DFT results

DFT-r2SCAN gives Cr2SbS2 (space group P21/m) a volume dependence of the magnetic moment, ∂ln m/∂ln V of 0.59 and a hydrostatic bulk modulus of 39.0 GPa. r2SCAN+U gives orthorhombic Pt2NiCuO6 (space group Cmmm) a calculated band gap of 0.90 eV. DFT-r2SCAN predicts that brannerite-type zinc metavanadate has an elastic modulus c44 of 49.3 GPa, an elastic modulus c55 of 45.5 GPa, an elastic modulus c66 of 52.3 GPa, an elastic modulus c15 of -20.9 GPa, an elastic modulus c25 of -53.2 GPa and an elastic modulus c35 of -50.2 GPa. DFT-r2SCAN gives Co3CuN (space group Pm-3m) a hydrostatic bulk modulus of 214 GPa. DFT-r2SCAN gives Hf5In2C3 (space group R-3m) a Bader volume averaged over Hf sites of 13.6 Å3, a Bader volume averaged over In sites of 27.7 Å3 and a Bader volume averaged over C sites of 14.2 Å3. DFT-r2SCAN predicts that orthorhombic Cr2ScC2 (space group Fddd) has a N(E_F) of 0.40 per eV per atom. r2SCAN+U predicts that monoclinic Co3O5F (space group P2/m) has a ratio of bulk to shear moduli (K/G) of 1.74, a longitudinal wave velocity of 7.81 km/s, a speed of sound (transverse waves) of 4.46 km/s, a mean sound speed of 4.95 km/s, a Debye temp. of 716 K and a minimum lattice contribution to the thermal conductivity of 2.2 W/(m·K). DFT-r2SCAN gives rhombohedral OsSrLi3N3 (space group R-3) an electron effective mass for density of states calculations of 2.5 m₀, an effective density of states in the conduction band at 300 K of 9.7e+19 cm^-3, an energy difference from the first conduction band to the next with the same spin of 0.01 eV, a m_h* of 2.8 m₀, a hole DOS mass m_dh of 3.8 m₀ and a N_v at 300 K of 1.9e+20 cm^-3. r2SCAN + SOC gives triclinic C7H5N3O2 (space group P-1) a spin splitting of the valence band of 0.00 meV, a linear-in-k valence-band spin-splitting parameter of 0.00 eV Å, a spin-orbit-induced spin splitting in the conduction band of 0.00 meV and a CB spin-splitting coefficient α of 0.00 eV Å. DFT-r2SCAN gives tetragonal PdFeTi2 (space group P4/mmm) a N(E_F) of 0.64 per eV per atom. r2SCAN+U predicts that α-ferric fluoride has an elastic modulus c11 of 65.1 GPa, an elastic modulus c12 of -26.7 GPa, an elastic modulus c13 of 23.2 GPa, an elastic modulus c33 of 105 GPa, an elastic modulus c44 of 55.1 GPa and an elastic modulus c14 of -26.1 GPa. DFT-r2SCAN predicts that trigonal IrZnAgF6 (space group P-31c) has a V_zz at the Ag nucleus of -2.11 ×10²¹ V/m², an EFG asymmetry parameter η at the Ag site of 0.00, a V_zz at the Zn nucleus of 2.83 ×10²¹ V/m², an EFG asymmetry parameter η at the Zn site of 0.00, a modulus of the zinc nuclear quadrupole coupling e²Qq/h of 8.34 MHz and a highest-frequency Zn NQR line of 2.50 MHz.